DFT results

TaSe (space group R-3m) by r2SCAN+rVV10 → bulk modulus B 60 GPa
hedenbergite (CaFeSi<sub>2</sub>O<sub>6</sub>), bands: r2scan by DFT-r2SCAN → frontier d-band width W 2.75 eV, largest transfer integral within the frontier d-band manifold 0.188 eV, energy spread of the frontier d-orbital levels 2.30 eV
Ba3In2O5F2 (space group I4/mmm) by DFT-HSE06 → bulk modulus calculated with the HSE06 hybrid functional 94.9 GPa, shear modulus (HSE06) 39 GPa, Young's modulus calculated with HSE06 103 GPa
Zr4MnCu (space group I422), (310) surface by DFT-r2SCAN → work function Φ 3.6 eV